At the perturbation theory (r²SCAN) level, MgAs4 in P41212 (temperature: 300, bands: hse06, carriers: holes, doping: 19) shows an electronic dielectric constant supplied to AMSET of 11.2.
At the HSE06 level, the potassium silver aluminum arsenide K2AgAlAs2 in Ibam shows a ΔH_f of -0.5 eV atom⁻¹.
According to Boltzmann equation in r²SCAN, BeTa2SiO8 in I-4m2 (temperature: 300) has an average lattice thermal conductivity at 300 K from the Boltzmann transport equation with r2SCAN of 13.89 W/(m K), a lattice thermal conductivity along the least conductive direction at 300 K (BTE, r2SCAN) of 12.79 W/(m K), a κ_L,max/κ_L,min at 300 K (r2SCAN, BTE) of 1.13, an average frequency-normalised phonon linewidth at 300 K (Boltzmann transport, r2SCAN) of 1.40 % and an off-diagonal fraction κ_OD/κ_L at 300 K (BTE, r2SCAN) of 3.05 %.
According to r²SCAN, at 0 K, by one route, Li6Zn2Ta5Sb5O30 in P1 has a P_sp of 28.6 μC/cm2.